Computed values

Formula; Symmetry; Case; Functional; Result
PtS₂Se₂Zr; No. 6; -; PBE+D3(BJ); E_form -0.9 eV per atom
O₃Ti₂; No. 167; in the V₂O₃ lattice; GGA-PBEsol; density of states within about 0.2 eV of the Fermi energy 0.502 states/eV per atom
GaAsP2Te6; R3; -; rVV10; "theoretical density 5.175 g/cm³; avg. NN distance r_NN 2.598 angstrom; a-axis length 7.226 angstrom; c-axis lattice parameter 20.70 angstrom"
Cd₃MgO₆Zn₂; No. 157; uniaxial strain ∥ [112̄0]: -0.5%; r²SCAN; mean atomic volume 14 Å3/atom